| Compound | Space group | Method | Magnetic moment per atom [μ_B/atom] |
|---|---|---|---|
| Fe₂Ga₃N₅ | I4̄m2, no. 119 | PBEsol | 0.00 |